Calculated properties

r²SCAN+rVV10 gives a restructured bare (001) surface of monoclinic HfO2 following uptake of 0.9 HBr per nm² (1.05 nm² cell) (remark: from a provisional projection) an average ICOHP of the Br-Hf bonds for added Br coordinated to 2 Hf of -2.98 eV and a ⟨ICOBI⟩(Br–Hf), added Br, CN_Hf = 2 of 0.48.